compound  space group  functional  result
Ba1 Ca1 S1 Se1  P1, #1  DFT (r2SCAN)  mean interatomic distance between selenium and its 6 nearest neighbouring atoms 3.123 Å
O6 Se1 Te1  Pnn2, #34  DFT (r2SCAN)  mean interatomic distance between selenium and its 6 nearest neighbouring atoms 1.809 Å
Ge1 Li2 S1 Se3 Th1  Pm, #6  hybrid DFT (HSE06)  mean interatomic distance between selenium and its 6 nearest neighbouring atoms 2.860 Å; mean interatomic distance between sulfur and its 6 nearest neighbouring atoms 2.805 Å
Bi1 Na2 Se1 Te3 Y1  Pm, #6  hybrid DFT (HSE06)  mean interatomic distance between selenium and its 6 nearest neighbouring atoms 3.047 Å; mean interatomic distance between tellurium and its 6 nearest neighbouring atoms 3.176 Å
La3 S3 Se1 Te2 Tl3  Cm, #8  hybrid DFT (HSE06)  mean interatomic distance between selenium and its 6 nearest neighbouring atoms 3.166 Å; mean interatomic distance between tellurium and its 6 nearest neighbouring atoms 3.295 Å
Pb4 S2 Se3 Sn2 Te1  C2, #5  DFT (r2SCAN)  mean interatomic distance between selenium and its 6 nearest neighbouring atoms 3.091 Å; mean interatomic distance between tellurium and its 6 nearest neighbouring atoms 3.182 Å
La6Sb3SeS2  C2/m  DFT (r2SCAN)  mean interatomic distance between selenium and its 6 nearest neighbouring atoms 3.191 Å; mean interatomic distance between sulfur and its 6 nearest neighbouring atoms 3.127 Å